Calculated properties

[WC] antifluorite magnesium silicide, +2.4% uniaxial strain along [001], other dimensions held: lowest zone-center optical phonon frequency (negative if imaginary) = 237.8 cm^-1
[DFT (r2SCAN)] AuAsTe4 [C2/m], at 3 GPa (remark: without LO-TO splitting): maximum zone-center phonon frequency (no LO-TO splitting) = 162 cm^-1